Relaxed structures from a DFT study of the gas-phase ligand exchange InHF2 + SiH4 → InH2F + SiH3F

They can include metastable forms and fragments. Learned potentials proposed many of the starting structures.

The products' complex (2 F, 5 H, 1 In and 1 Si atoms, singlet), relaxed in ωB97X-D3(BJ):
9
pbc="F F F"
In -0.126 -0.568 1.855
F 0.328 -1.513 0.143
F -0.254 1.042 0.12
H 1.301 -0.069 2.632
Si 0.079 0.505 -1.416
H -0.102 1.762 -2.188
H -1.776 -0.776 2.207
H -0.937 -0.469 -1.843
H 1.487 0.086 -1.51
